| crystal | space group | method | result |
|---|---|---|---|
| Y2Rh4AlGe3 (yttrium rhodium aluminum germanide) | P-4m2 | r²SCAN | ρ × λ (worst axis) 18.6 ×10⁻¹⁶ Ω m² |
| intermetallic Sc6Rh2Au | Immm | r²SCAN | real part of the dielectric function at 633 nm -2.6; imaginary part of the dielectric constant at a wavelength of 633 nm 19 |
| BaPdPtGe2 (barium palladium platinum germanide) | I-4m2 | r²SCAN | real part of the dielectric function at 633 nm -8.4; imaginary part of the dielectric constant at a wavelength of 633 nm 18 |
| intermetallic Y3CuZn2 | Cmmm | r²SCAN | distance between the nearest yttrium and copper atoms 3.00 Å; distance between the nearest yttrium and zinc atoms 3.06 Å |
| Cr5Ge3C | P63/mcm | r²SCAN | Drude plasma energy ħΩ_p 1.94 eV; rms Fermi velocity ⟨v_F²⟩^(1/2) 1.75 ×10⁵ m/s; ρ0λ product 24.8 ×10⁻¹⁶ Ω m²; lowest plasma frequency ωp 1.81 eV; ωp,max 2.19 eV; ρλ product along the best axis 19.3 ×10⁻¹⁶ Ω m² |
| CoRhSb2 (cobalt rhodium antimonide) | Pnnm | r²SCAN | distance between the nearest cobalt and antimony atoms 2.62 Å; distance between the nearest rhodium and antimony atoms 2.63 Å |
| intermetallic Mg4PtAu3 | P4/mmm | r²SCAN | average atomic basin volume of magnesium from Bader analysis 5.5 Å³; average atomic basin volume of platinum from Bader analysis 27.8 Å³; average atomic basin volume of gold from Bader analysis 28.7 Å³ |
| VWF6 (vanadium tungsten fluoride) | R-3 | r2SCAN+U | average electron effective mass 2.70 m_0 |
| Ca8Bi5Sb (calcium bismuth antimonide) | I-4 | r2SCAN+rVV10 | mean Bader charge on calcium atoms 1.37 e; mean Bader charge on bismuth atoms -1.80 e; mean Bader charge on antimony atoms -1.95 e |
| Cs4AgAuO (cesium silver gold oxide) | P21/m | r²SCAN | silver electric field gradient (Vzz) -0.52 ×10²¹ V/m²; electric field gradient asymmetry η at the silver nucleus 0.65; oxygen electric field gradient (Vzz) -0.49 ×10²¹ V/m²; electric field gradient asymmetry η at the oxygen nucleus 0.26; magnitude of the O quadrupole coupling constant 0.301 MHz; max. NQR freq. (O) 0.089 MHz |
| Sc3Cu2Ge4 (scandium copper germanide) | C2/m | r²SCAN | C11 143 GPa; C12 93.7 GPa; C13 51.2 GPa; C22 196 GPa; C23 49.2 GPa; C33 224 GPa |
| intermetallic SrRhGa4 | Pmma | r²SCAN | computed energy gap 0.00 eV |
| CsKZrSe3 (cesium potassium zirconium selenide) | C2/c | r2SCAN+rVV10 | conduction-band effective mass at 7° from [10−1] 1.1 m_0; conduction-band effective mass at 3° from [101] 3.0 m_0; electron mass parallel to the b-axis 3.6 m_0 |
| intermetallic Zr2Mo3Cr | R-3m | r²SCAN | G-modulus 58.8 GPa; Young's modulus of elasticity 158 GPa; Poisson's coefficient ν 0.35; density ρ 8.16 g/cm3; bulk modulus (K) 170 GPa; universal anisotropy index A^U 0.19 |
| KPt3AlO8 (potassium platinum aluminum oxide) | Cm | r²SCAN | formation energy relative to the convex hull 0.0 meV/atom; cohesive energy 4.74 eV/atom; density ρ 8.52 g/cm3; formation enthalpy with spin-orbit coupling -1.354 eV/atom |
| intermetallic W2Ni8Pt | C2/m | r²SCAN | 5d orbital population per W atom (occupied states) 5.0; band center ε_5d − EF of occupied W states -3.66 eV; 3d orbital population per Ni atom (occupied states) 8.8; band center ε_3d − EF of occupied Ni states -2.08 eV; 5d orbital population per Pt atom (occupied states) 8.9; band center ε_5d − EF of occupied Pt states -4.76 eV |
| Pb(VO)2(PO4)2 | P21/c | r2SCAN+U | 3p orbital population per P atom (occupied states) 1.0; centroid of the occupied P 3p PDOS (E_VBM = 0) -6.55 eV; 2p orbital population per O atom (occupied states) 4.9; centroid of the occupied O 2p PDOS (E_VBM = 0) -4.13 eV |
| PdAsS | P213 | r²SCAN | Im ε_inter at ħω = 3 eV 15; Im ε_inter at ħω = 5 eV 6.0 |
| KHC5O4S2 | P21/c | r2SCAN+rVV10 | potassium electric field gradient (Vzz) 1.98 ×10²¹ V/m²; electric field gradient asymmetry η at the potassium nucleus 0.06; magnitude of the K quadrupole coupling constant 2.89 MHz; max. NQR freq. (K) 1.45 MHz; hydrogen electric field gradient (Vzz) 0.91 ×10²¹ V/m²; electric field gradient asymmetry η at the hydrogen nucleus 0.47 |
| NaTlCaO3 (sodium thallium calcium oxide) | P21/m | r²SCAN | average electron effective mass 0.34 m_0 |
| intermetallic YMgZr | Pmmn | r²SCAN | yttrium electric field gradient (Vzz) 2.58 ×10²¹ V/m²; electric field gradient asymmetry η at the yttrium nucleus 0.20; magnesium electric field gradient (Vzz) 0.63 ×10²¹ V/m²; electric field gradient asymmetry η at the magnesium nucleus 0.65; magnitude of the Mg quadrupole coupling constant 3.02 MHz; max. NQR freq. (Mg) 0.847 MHz |
| NaAcOCl2 | P4/nmm | r²SCAN | sodium electric field gradient (Vzz) -0.79 ×10²¹ V/m²; electric field gradient asymmetry η at the sodium nucleus 0.00; magnitude of the Na quadrupole coupling constant 1.97 MHz; max. NQR freq. (Na) 0.987 MHz; actinium electric field gradient (Vzz) 21.3 ×10²¹ V/m²; electric field gradient asymmetry η at the actinium nucleus 0.00 |
| α-HfNBr | - | r2SCAN+rVV10 | ∂Eg/∂p -1.6 meV/GPa; computed V(dE_g/dV) 0.05 eV; computed volume deformation potential of the minimum direct band gap 0.05 eV; bulk modulus (K) 29.5 GPa |
| BaCu2ZrSe4 (barium copper zirconium selenide) | I222 | r2SCAN+rVV10 | energy spacing of the two uppermost valence bands 1.12 eV |